copper (Fm-3m), Cl-Cl pair (Cl on Cu's site), supercell size: 108 sites
functional: r2SCAN
remark: the two sharing one site, which wasn't tried, may be lower
Cl–Cl separation in the most stable configuration found: 2.91 Å